transition-state theory on r2SCAN+rVV10 run on α-cristobalite SiO2(101) surface with a single-silanol density of 4.9 nm⁻², reaction Co(CO)3(NO) → Co(CO)2(NO)* + CO (neutral ligand's displacement), 1.63 nm² simulation cell (remark: not checked against measurements) finished: log10 of the rate of crossing the barrier in s⁻¹ (from the gas at 1 Torr, per free site, 100 °C) = -10.8, log10 of the rate of crossing the barrier in s⁻¹ (from the gas at 1 Torr, per free site, 200 °C) = -8.2, log10 of the rate of crossing the barrier in s⁻¹ (from the gas at 1 Torr, per free site, 300 °C) = -6.5, log10 of the rate of crossing the barrier in s⁻¹ (from the gas at 1 Torr, per free site, 400 °C) = -5.2, log10 of the rate constant of crossing the barrier in s⁻¹ (from the adsorbed state, 100 °C) = -5.0, log10 of the rate constant of crossing the barrier in s⁻¹ (from the adsorbed state, 200 °C) = -1.1
DFT-PBEsol run on Ru in P63/mmc, #194, randomly placed Ar atoms on Ru sites, 3.1 defects per 100 lattice sites finished: density of states at the Fermi level = 0.84 states/(eV atom)